DFT results

| crystal | theory | remark | n-type Schottky barrier [eV] | p-type Schottky barrier [eV] |
|---|---|---|---|---|
| Ti(0001) (P6_3/mmc)/BaCu4S3(021) (Cmcm) interface | r2SCAN+rVV10 with HSE06 band edges | this method failed a lab check: a barrier's change between two metals on one substrate | 0.308 | 0.558 |